{"formula": "tricopper silicide", "sg": "Fm-3m, #225", "xc": "r²SCAN", "enthalpy of formation [eV per atom]": -0.01, "experiment": "Cu3Si (phase not stated): formation enthalpy = -13.6 kJ/mol"}